DFT results

compound	symmetry	case	functional	remark	result
H adsorbed on the Al/Ni-terminated (110) surface of NiAl with 4.3 preadsorbed I atoms per nm²	-	cell cross-section 0.94 nm^2	r2SCAN+rVV10//rev-vdW-DF2	the same calculation in rev-vdW-DF2 missed its lab check on clean surfaces	H2(g)-referenced formation energy -0.25 eV; change in adsorbate binding energy from the clean surface (positive = weakened, negative = strengthened) 0.20 eV
wurtzite Al0.67Sc0.33N(0001) thin-film capacitor with its top and bottom Al(111) electrodes shorted together	-	8 cation planes thick, ordered alloy with zigzag chains of the rarer cation, fcc Al strained to fit the film, abrupt single-domain model, with 1 N added for each outermost cation at its top interface, polarized toward the top interface	RPBE on r2SCAN+rVV10 geometries	the same calculation in HSE06 missed its lab check; an electrode reconstructed; a band edge is near the Fermi level in r2SCAN+rVV10, so carriers may spill into the film	φBn at the interface where P points from the electrode into the film 0.61 eV; φBn at the interface where P points from the film into the electrode -0.03 eV; hole barrier height for polarization directed away from the interface 2.21 eV; hole injection barrier at the electrode to which the polarization points 2.85 eV
loss of H⁺ and H2O from the neutral complex [InF3(H2O)4] to form [InF3(OH)(H2O)2]⁻ in water	-	-	ωB97M-V/C-PCM//B3LYP-D4 with no outer waters and a literature proton hydration energy	the same calculation in ωB97M-V/SMD missed its lab check	−log₁₀ Ka (T = 25 °C) 3.1
α-BeO	-	In_Be center	r2SCAN with HSE06 band edges	this method missed its lab check on levels	E_ZPL (hole capture, initial charge 0) 6.45 eV; structural relaxation energy after a defect of charge 0 captures a hole 1.27 eV; mean phonon energy ħω for hole capture at q = 0 98 meV; lower bound on the HR factor for hole capture at charge 0 13.0; classical NMP hole-capture barrier (initial charge state 0) 5.28 eV; full width at half maximum of the emission band at 300 K for hole capture at charge 0 0.85 eV
a single Rh adatom on Ir(111)	-	-	r2SCAN+rVV10	this method missed its lab check on metal adatoms	adatom adsorption energy, E_ads = E(slab+atom) − E(slab) − E(atom) -4.492 eV
amorphous multicomponent oxide with In, Ga and Zn cations in a mole ratio of 1:3:6	-	O atom (bonded to 3 Ga; 2.87 Å from the defect) at an O vacancy holding one H (charge +1; as H on metal; the missing O was bonded to 2 Ga and 2 Zn; nearest metals Ga at 1.8 Å, Ga at 2.3 Å, Zn at 2.3 Å, Zn at 2.5 Å and Zn at 3.2 Å)	DFT-r2SCAN	not checked against measurements; a learned potential made the glass; without the cell's charged background, about 0.2 eV higher per unit of positive charge; with the core hole its sign may differ	initial-state O 1s binding energy relative to the average for oxygen in the defect-free film 0.47 eV; initial-state O 1s core-level binding energy shift relative to the same atom in the defect-free structure -0.23 eV
trisilylamine adsorbed on Si(111), with one H on each top Si atom	-	molecularly adsorbed at 0.87 per nm²	r2SCAN+rVV10	-	adsorbate charge state from Bader charge analysis (net charge, electron gain negative) -0.01 e; adsorption-induced vacuum level shift 0.01 eV
Ti3AlC(001)/m-HfO2(001)/Ti3AlC(001) stack	-	Al atom (bonded to 7 Ti at 2.80 to 3.05 Å and 1 Hf at 3.36 Å; in the electrode's outer plane) in a stack	LAK ΔSCF on r2SCAN geometries	atoms' shifts narrowly missed their lab check; one small model of the interface; the stack's own moments are left out; the frozen core made Al's shifts 12% off in test molecules	XPS binding-energy shift of Al 2p referenced to the average line in the electrode's interior 0.13 eV
B-substituted Ga0.75Sc0.25N in the rocksalt structure (B cation-site fraction 2.08%)	-	zero stress, one Ga35Sc12BN48 special quasirandom structure (SQS)	r2SCAN+rVV10	-	effective coordination number of gallium 5.8; mean interatomic distance from Ga to its bonded neighbors 2.117 Å; effective coordination number of scandium 5.9; mean interatomic distance from Sc to its bonded neighbors 2.191 Å; effective coordination number of boron 3.0; mean interatomic distance from B to its bonded neighbors 1.496 Å
bare Al(111) slab	-	Zn atom (in C2H5Zn; bonded to C, and to 3 Al of the surface) of reacted ZnEt2 (split into C2H5Zn (on Al) and C2H5 (on Al)), areal coverage of 0.91 per square nanometer	RPBE ΔSCF on r2SCAN+rVV10 geometries	not checked against measurements; other products may be lower	core-level Zn 2p3/2 binding-energy shift (relative to Zn bonded to 2 C in gaseous ZnEt2, after adding the adsorbate-free surface's work function) -2.91 eV
SiO2 on unstrained Si0.25Ge0.75(001)	-	O atom (bonded to 2 Si at 1.62 Å with an angle of 158°; 5.4 Å into the amorphous SiO2 from the interface) in a stack	r2SCAN ΔSCF on HSE06 geometries	atoms' shifts narrowly missed their lab check; one small model of the interface; the alloy is an ordered stand-in	O 1s BE shift (reference: mean peak position inside the amorphous SiO2 film) 0.17 eV
gaseous Cu2(C12H30N5Si2)2 (C12H30N5Si2 has SMILES CN(C)C(=N[Si](C)(C)C)N=C([N-][Si](C)(C)C)N(C)C)	-	from the crystal with space group C2/c, 2 formula units per primitive cell	rev-vdW-DF2	-	electric dipole moment 2.77 D; mean bond length ⟨d(Cu–N)⟩ 1.869 Å
2H-MoTe2	P63/mmc	Hf_Mo center, dopant-favourable growth limit, (Δμ_Hf, Δμ_Mo) = (-2.87, -0.85) eV with respect to the elements	r2SCAN+rVV10 with HSE06 band edges	the defect may not keep this charge in a larger cell; not checked against measurements	defect formation energy ΔHD,q (q = +1, EF = EV) 1.38 eV
polar orthorhombic (Pca21) Hf0.5Zr0.5O2 with Y on 6.25% of the cation sites, Ce on 3.12% of the cation sites and compensating vacancies on 1.56% of the O sites	-	stress-free, one quasi-random Zr15Hf14Y2CeO63 cell, uniform polarization reversal with the polar and spacer layers swapping roles	r2SCAN+rVV10	-	mean anion shift relative to the cation sublattice 0.512 Å; effective charge of an anion over its travel -1.95 e
acid-hydrolytic rupture of the Si–N linkage of Si(NH2)2F-NHSiH3 (a molecular model of silicon nitride) by H3O⁺ in aqueous media	-	2 additional explicit H₂O, etchant at 1 mol L⁻¹, associative reaction path	B3LYP-D4/C-PCM	this method missed its lab check; probably overstates the barrier, as another protonated group would leave first; another path, with a much lower barrier, may be taken instead; ωB97M-V's Si-N barriers are far below those from measured etch rates	G(top) − G(bottom) at 25 °C for the two points that set the ωB97M-V barrier 50.2 kJ mol⁻¹
rutile TiO2 codoped with 1 Al_Ti and 1 F_O per 8 f.u.	-	lowest-energy config. found, (001) film, ε_biaxial = -2%, SG Cm, ideal rutile axes a ≤ b	DFT (LDA)	the same calculation in PBEsol on the r2SCAN+rVV10 structure missed its lab check	electronic dielectric constant along a 6.55; high-frequency relative permittivity ε∞ in the b direction 6.55; ε∞ along c 7.43
NbAs	I41md	freestanding 1.18 nm thick membrane with (001) surface orientation, made, asymmetric slab of 8 atomic layers, ordered Cl adlayer (8.3 atoms/nm²) on the Nb-terminated top surface, 300 K, transport along the higher-conductivity in-plane <100> direction	PBEsol on rescaled r2SCAN geometries	not checked against measurements	ballistic-limit G/W 7.89 G₀/nm; Sharvin conductance per unit cross section GSh/A 0.523 ×10¹⁵ S/m²; Sharvin conductance per unit area relative to the bulk value 9.62; electrical conductivity normalized to the bulk value for the same constant relaxation time 7.49; ballistic conductance ratio G/G_clean (same crystallographic direction) 1.28
zinc-blende BP	F-43m	interstitial As, charge -1, no free-carrier scattering, 1e20 defects/cm³	PBEsol (partly with r2SCAN force constants) + T-matrix and Boltzmann transport	the same calculation in r2SCAN missed its lab check on dopants that give free carriers; from a small supercell, whose images affect the defect strongly	⟨τph-def⁻¹⟩ at 1.5 THz 0.45 ns⁻¹; ⟨τph-def⁻¹⟩ at 2 THz 1.8 ns⁻¹; ⟨τph-def⁻¹⟩ at 3 THz 22 ns⁻¹; ⟨τph-def⁻¹⟩ at 4 THz 410 ns⁻¹; ⟨τph-def⁻¹⟩ at 6 THz 160 ns⁻¹; ⟨τph-def⁻¹⟩ at 8 THz 150 ns⁻¹
the reaction HF* → F* + H* on Si-terminated NiSi2(111)	-	-	r2SCAN+rVV10//rev-vdW-DF2	not checked against measurements	reaction energy with each species adsorbed separately -1.89 eV
the reaction Al(C2H5)2(Cp)* → Al(C2H5)(Cp)* + C2H5* on Al/Rh-terminated RhAl(110)	-	-	harmonic transition-state theory on r2SCAN+rVV10//rev-vdW-DF2	the same calculation in rev-vdW-DF2 missed its lab check on barriers	log10(kf/s⁻¹) at 200 °C 10.8; log10(kf/s⁻¹) at 300 °C 11.2; log10(kf/s⁻¹) at 400 °C 11.5; 300 °C reverse rate constant per site at unit coverages, log10(k/s⁻¹) 9.2; log10 γ at 300 °C, γ = reaction probability per gas-surface collision 0.0
a-InZnO (In:Zn = 1:5)	-	In atom (bonded to 5 O; 2.91 Å from the defect) at interstitial H (charge -1; as a hydroxyl; nearest metals Zn at 2.4 Å, Zn at 2.5 Å, In at 2.6 Å, Zn at 2.7 Å and In at 2.9 Å)	LAK on r2SCAN geometries	such values missed their lab check, which had only other elements; a learned potential made the glass; it may ionize in a larger cell; metals trap two of the electrons, and in HSE06 such forms are almost never as stable as charge +1	C_Q(¹¹⁵In) -163 MHz
pyridine adsorbed on fluorinated wurtzite ZnO(10-10), with 11.9 F per nm²	-	coverage 0.75 per nm², intact	HSE06-D3//r2SCAN+rVV10	not checked against measurements; the surface is metastable, as it has a lower form; a bond of the surface opens	E_slab+ads − E_slab − E_ads,free -1.54 eV
Al(CH3) adlayer on the Al/Ir-terminated IrAl(110) surface	-	cell cross-section 1.02 nm^2	RPBE//rev-vdW-DF2	not checked against measurements; the surface itself rearranges; a forced packing, past saturation	E_f per adsorbate at 10.8 nm⁻² (average, referenced to Al(s), CH4(g) and H2(g)) 0.54 eV
the second transition state in the aqueous cleavage of the Si-O bond of SiF3-OSiH3 (a cluster model of SiO2) by HF2⁻ with NH4⁺	-	3 further explicit waters, etchant at 1 mol/L, its parts already together, associative path; at this point: Si-F forms and 3 H transfers	ωB97M-V/SMD//B3LYP-D4	-	WBI(Si–O_leaving) 0.63; central Si atomic charge (IAO) 2.02 e; leaving O atom charge (IAO) -1.01 e; bond order (Wiberg) of the nascent Si–F bond 0.10